Calculated properties

| Crystal | Symmetry | System | Functional | E_surf [J/m²] |
|---|---|---|---|---|
| SrLaAgIn | F-43m, #216 | (110)-oriented surface, t_film = 8.2 Å | DFT-PBEsol | 0.70 |